DFT results

According to vdW-DF-C09, Pt8Si [I4/mmm] has a calculated electronic band gap of 0.00 eV.
At the rev-vdW-DF2 level, Nb_Hf (next to 2 S, 2 Se and 2 Te) in Hf2S2SeTe [Pm] (1 out of 8) (remark: doubtful) shows a substitutional energy of 1.74 eV.
At the HISS level, SrV2P4O14 [P-1] (remark: doubtful) shows a calculated widest band gap in the vicinity of the Fermi level of 4.613 eV.
At the PBEsol+DMFT level, Ta5WRu4 (110) [P4/mmm] (6.8 Å thin film) shows a max. long-lived d moment (PM state) of 0.074 μ_B, a largest equal-time local magnetic moment of any d shell of 1.512 μ_B and a quasiparticle mass renormalization of 1.048.